DFT results

| compound | space group | system | method | remark | result |
|---|---|---|---|---|---|
| the reaction HF* → F* + H* on Al-terminated Al3Ta(110) | - | - | rev-vdW-DF2 | - | F–H distance in the transition state, breaking bond 1.12 Å; imaginary frequency of the transition state (magnitude, rigid slab) 620 cm⁻¹; net Bader charge of the adsorbate at the transition state -0.51 e; ΔZPE‡ (forward) -0.11 eV |
| Hf(NMe2)4 adsorbed on bare TiN(111), ending in Ti | - | adsorbed without dissociation, 0.68/nm² | rev-vdW-DF2 | at best metastable, as a reacted form is lower in r2SCAN+rVV10 | shortest bond length between an N atom of the adsorbate and an Ti atom of the surface 2.24 Å |
| the gas-phase reaction Al(dmap)(CH3)2 → Al(dmap) + C2H6 | - | dmap: 1-dimethylamino-2-propoxide | rev-vdW-DF2//PBE0-D3(BJ) | not checked against measurements | reaction enthalpy ΔrH at T = 298 K 146.4 kJ mol⁻¹ |
| bare monoclinic ZrO2(-111) | - | surface Zr atom (bonded to 6 O and H; 1.3 Å below the adsorbate-free surface's top heavy atom) beside intact adsorbed HfCp(NMe2)3, coverage 0.75 per nm² | PBEsol ΔSCF on r2SCAN+rVV10 geometries | its lab check passed, but had no case like this; less sure, as electrons probably drifted into a level that the hole pulls down; less sure for a transition metal in a compound | Zr 3d5/2 binding energy shift relative to the substrate peak 0.12 eV |
| Ge(100)-p(2×2) (clean, buckled dimers) | - | Cl atom (bonded to Ge of the surface; one of 2 alike) of reacted Cl2 (split into 2 × Cl (on Ge)), adsorbed at an areal density of 0.78/nm² | PBEsol ΔSCF on r2SCAN+rVV10 geometries | not checked against measurements; other products may be lower | Cl 2p3/2 binding energy shift relative to Cl bonded to Cl in gas-phase Cl2 -4.84 eV |
| GeFCl + F⁺ dissociation channel of isolated GeF2Cl⁺ | - | - | ωB97M-V//ωB97X-D3(BJ) | not checked against measurements | dissociation energy D_0 10.98 eV |
| an adlayer of NO on Pt(111) | - | 1.29 nm² cell | harmonic free energies on rev-vdW-DF2 | rough, and ignores reactions | equilibrium adsorbate coverage at 200 °C, p(NO) = 10 Pa 9.3 per nm²; equilibrium adsorbate coverage at 300 °C, p(NO) = 10 Pa 4.7 per nm²; equilibrium adsorbate coverage at 400 °C, p(NO) = 10 Pa 4.7 per nm² |
| bare (110) face of molybdenum | - | inhibitor layer of methoxytrimethylsilane (bound by SiMe3(OMe) → SiC4H11O* + ½ H2), in-plane cell area 1.54 nm², areal density of 0.7 molecules/nm² | r2SCAN+rVV10 | - | fractional coverage based on van der Waals radii 0.23; maximum opening diameter 8.6 Å; average layer height above the surface, taken at the molecules' uppermost atoms 5.9 Å |
| gaseous Mo(OSiCl(OSiH3)2)Cl4 | - | - | ωB97M-V//ωB97X-D3(BJ) | - | multiplicity of the electronic ground state 2 |
| one Ag atom on unsupported monolayer h-BN with one missing N atom | - | adsorption geometry, approach from the underside | r2SCAN+rVV10 | this method missed its lab check | h above the central plane of the sheet -2.08 Å |
| Ta at the Σ11 (113) symmetric tilt boundary about [1-10] in fcc Ir | - | substitutional at Ir site, 1.17 solute atoms/nm² | PBEsol + Landauer transport | the same calculation in r2SCAN missed its lab check on pure metals' clean boundaries; may not be converged | increase in resistance-area product over the clean boundary 0.072 fΩ m²; resistance-area product 0.351 fΩ m²; average electron reflection coefficient 41.8 %; areal Landauer conductance 1.194 ×10¹⁵ S/m² |
| amorphous 3:1:2 indium-gallium-zinc oxide | - | O atom (bonded to 1 In, 1 Ga and 2 Zn; 2.50 Å from the defect) at an O vacancy holding two H (charge 0; as two H on metals; the missing O was bonded to 1 In, 1 Ga and 2 Zn; nearest metals Zn at 1.9 Å, Ga at 1.9 Å, Zn at 2.2 Å, In at 2.8 Å and Ga at 3.4 Å) | HSE06 on r2SCAN geometries | such values missed their lab check; a learned potential made the glass | nuclear quadrupole coupling constant C_Q of ¹⁷O -2.29 MHz |
| amorphous 2:3:1 indium-gallium-zinc oxide | - | O atom (bonded to 1 In and 2 Ga; 2.65 Å from the defect) at an O vacancy holding one H (charge +1; as H on metal; the missing O was bonded to 1 In, 2 Ga and 1 Zn; nearest metals Ga at 2.0 Å, Ga at 2.2 Å, Zn at 2.2 Å, In at 2.6 Å and Ga at 2.9 Å) | DFT-r2SCAN | such values missed their lab check; a learned potential made the glass; includes a lasting rearrangement of the glass | nuclear quadrupole coupling constant C_Q of ¹⁷O 5.10 MHz; quadrupole asymmetry parameter η 0.79 |
| gas-phase dissociation GaEtCl2 → GaCl2 + C2H5 | - | - | PBE0-D3(BJ)//ωB97X-D3(BJ) | not checked against measurements | D_0 2.91 eV |
| HfNiAl | P-62m | after r2SCAN structural relaxation | PBEsol + Boltzmann transport with a constant mean free path | not checked against measurements | [ρ(B) − ρ(0)]/ρ(0) (orbital, B ⊥ J, mean of three axes, Bλ = 100 T nm) 1.2 %; [ρ(B) − ρ(0)]/ρ(0) (orbital, B ⊥ J, mean of three axes, Bλ = 1000 T nm) 41 %; three-axis-averaged longitudinal orbital magnetoresistance at Bλ = 100 T·nm 0.47 %; three-axis-averaged longitudinal orbital magnetoresistance at Bλ = 1000 T·nm 14 % |
| isolated neutral F–Sb atom pair | - | lowest electronic state found, relative to the separated-atom limit | scalar-relativistic MP2 | not checked against measurements | interaction energy ΔE_int at 1.8 Å -3.978 eV |
| gas-phase electron-impact dissociative ionization CrCl3 + e⁻ → Cl⁺ + CrCl2 + 2e⁻ | - | - | ωB97M-V//ωB97X-D3(BJ) | not checked against measurements | thermodynamic energy threshold E_thr at 0 K 15.81 eV |
| hydrogenated a-Si containing 10 atomic percent hydrogen (represented by H12Si108) | - | reaction Si-Si + NH3 → Si-NH2 + H-Si of one molecule with one Si-Si bond, average of 3 typical bonds | r2SCAN+rVV10 | this method missed its lab check on reaction energies; a learned potential made the glass; some cells of the glass have a lower form; many such bonds gave no path; at some sites the search may have missed a lower form | reaction energy ΔE referenced to the isolated molecule and the bare glass, negative if favorable 1.46 eV |
| gas-phase reaction InH2(NEt2) → InH2(NHEt) + C2H4 | - | - | ωB97M(2)//PBE0-D3(BJ) | not checked against measurements | reaction enthalpy ΔHr at T = 298 K 75.7 kJ mol⁻¹ |
| ruthenium (0001) surface, bare before adsorption, with 15.9 × 10¹⁴ Br atoms/cm² adsorbed | - | cell area 0.76 nm² | r2SCAN+rVV10 | a rebuilt layer, which a real surface needn't reach | initial-state mean Bader charge of the surface ruthenium atoms that go on to bond 1 added Br -0.06 e; Q_Bader (mean, after modification) of surface Ru bonded to 1 added Br 0.14 e; initial mean bond distance to back-bonded Ru neighbors, intact bonds, for surface Ru that takes up 1 added Br 2.652 Å; avg. Ru-Ru back bond length, modified surface, intact bonds, surface Ru with 1 added Br 2.639 Å |
| elementary step COOH* → CO2* + H* on the Ru/Si-terminated (110) surface of RuSi in the CsCl structure type | - | - | optB88-vdW//rev-vdW-DF2 | not checked against measurements | ΔE_rxn (species adsorbed separately) 0.10 eV |
| MoOCl4(a) → MoOCl3(a) + Cl(a) on Si-terminated t-MoSi2(112) predosed to a coverage of 19.4 Mo atoms/nm² | - | A = 1.24 nm² | harmonic transition-state theory on RPBE//rev-vdW-DF2 | the saddle has no imaginary mode on a rigid slab; an earlier saddle may be higher; may be too fast, as any rise to the separated fragments isn't counted | base-10 logarithm of the reactive sticking coefficient at 300 °C 0.0 |
| SiGe:C (F-43m, N_C = 7.3×10²⁰ cm⁻³, 3.12% of Ge sites) | - | periodically doped ordered alloy, neutral impurities, r2SCAN cell parameters from before doping, excluding SOC | DFT-r2SCAN | the same calculation in HSE06 missed its lab check; other states lie between the host-like edges | computed Δ(EC − EV) on doping for the host-like band edges -0.027 eV |
| electron-impact ion-pair formation from gas-phase IrO2Cl2 giving IrOCl2⁺ and O⁻ | - | - | CCSD(T)//ωB97X-D3(BJ) | not checked against measurements; some of this molecule's thresholds have a large triples correction | thermodynamic energy threshold E_thr at 0 K 11.37 eV |